First-principles data

## CuPdSr4Zn2 in P-6m2
rVV10 results
density: 4.083 g/cm³
mean distance to the nearest neighbour: 2.925 Å
lattice constant a: 4.451 Å
lattice constant c: 15.43 Å
mean distance from the Sr site to its 6 nearest neighbours: 3.280 Å